{"formula": "Cr4C3", "sg": "Cmmm", "xc": "r²SCAN", "volume per atom [Å³/atom]": 9.7}
{"formula": "ordered Na₁.₅Li₀.₅ZrO₃", "sg": "#12", "xc": "r²SCAN", "volume per atom [Å³/atom]": 11.9}
{"formula": "GaB31N32", "sg": "P-43m", "case": "(110) surface", "xc": "r²SCAN", "specific surface energy [J/m^2]": 2.75}
{"formula": "LiHgZn3InS6", "sg": "P1", "xc": "r²SCAN", "hydrogenic donor binding energy [meV]": 36.3, "hydrogenic donor radius [Å]": 20.9, "total (electronic + ionic) dielectric constant ε_0 for screening of a point charge": 9.5}
{"formula": "CuPt₇Y₆(022̄1) surface", "sg": "#148", "xc": "r²SCAN", "specific surface energy [J/m^2]": 1.28}
{"formula": "GaMo₂N(101̄0) surface", "sg": "#194", "xc": "r²SCAN", "specific surface energy [J/m^2]": 1.42}
{"formula": "As₆CuGaMgSn₃(001) surface", "sg": "#4", "xc": "r²SCAN", "ΔE_ads of undissociated H₂O at the r²SCAN level [eV]": -1.12}
{"formula": "MgO₈Tc₂", "sg": "#164", "case": "neutral vacancy on the oxygen sublattice (V_O), O-rich", "xc": "r²SCAN", "E_f [eV]": 3.49}
{"formula": "ordered MgSe₀.₇₅S₀.₂₅", "sg": "#215", "case": "start: r²SCAN", "xc": "G0W0@r2SCAN", "minimum over k of E_c(k) − E_v(k) in r2SCAN-based G0W0 [eV]": 4.77, "lowest direct bandgap relative to the fundamental bandgap (one-shot GW from r2SCAN) [eV]": 0.00}
{"formula": "Ca₃HfO₇Sn", "sg": "#9", "xc": "r²SCAN", "compression modulus [GPa]": 148}
{"formula": "Na3BiO4", "sg": "P2/c", "xc": "HSE", "net magnetic moment μ [μB per atom]": 0.00}
{"formula": "Co₂Ga₃Ni", "sg": "#164", "xc": "r²SCAN", "density [g/cc]": 9.03, "E_compound − E_competing phases [meV atom⁻¹]": 22, "E_coh per atom [eV atom⁻¹]": 4.02, "D(E_F) [per eV per atom]": 0.31}